Calculated properties

With r2SCAN + T-matrix and Boltzmann transport, we obtain for F on C's site in 4H-SiC in P63mc (4H polytype, hexagonal (h) C site, charge +3, no free-carrier scattering, 1e20 defects/cm³, 300 K, relaxation-time approximation) (remark: this method missed its lab check on dopants that give free carriers; the defect's scattering is probably a little low; rough, as a distortion around the defect is nearly unstable) a phonon frequency at 50% cumulative lattice thermal conductivity of 2.6 THz and a phonon mean free path ℓ at which the normalised accumulated κ is 50% of 1100 nm.

With HSE06 (partly with r2SCAN force constants) + T-matrix and Boltzmann transport, we obtain for O on C's site in C in Fd-3m (charge +1, 1 unpaired electron, no free-carrier scattering, 1e20 defects/cm³, 300 K, relaxation-time approximation) (remark: the same calculation in r2SCAN missed its lab check on dopants that give free carriers; leaves out scattering by the defect's spin or reorientation; from a small supercell, whose images affect the defect strongly) a phonon frequency at 50% cumulative lattice thermal conductivity of 6.3 THz and a phonon mean free path ℓ at which the normalised accumulated κ is 50% of 1600 nm.

Calculations on a Hf dopant on an In site (HfIn) in bixbyite indium sesquioxide in Ia-3, No. 206 (C2 site of the In sublattice, net charge +1, 1x10^20 defects per cm^3, RTA solution at 300 K, ignoring scattering by free electrons and holes) with PBEsol (partly with r2SCAN force constants) + T-matrix and Boltzmann transport (remark: the same calculation in r2SCAN missed its lab check on dopants that give free carriers; the defect's scattering is probably a little low) yield a phonon frequency at 50% cumulative lattice thermal conductivity of 1.5 THz and a phonon mean free path ℓ at which the normalised accumulated κ is 50% of 120 nm.

Calculations on a Zr dopant on a Ga site (ZrGa) in β-gallia (1×10²⁰ cm⁻³ defects of charge +1 on octahedral gallium sites, 300 K, within the RTA, free-carrier scattering omitted) with PBEsol (partly with r2SCAN force constants) + T-matrix and Boltzmann transport (remark: the same calculation in r2SCAN missed its lab check on dopants that give free carriers; the defect's scattering is probably a little low) yield a phonon frequency at 50% cumulative lattice thermal conductivity of 2.0 THz and a phonon mean free path ℓ at which the normalised accumulated κ is 50% of 66 nm.